formula, space group, method, remark, highest Γ-point phonon frequency [cm-1]
orthorhombic Ag2SiO3, "P2_12_12_1, orthorhombic", r2SCAN, without LO-TO splitting, 998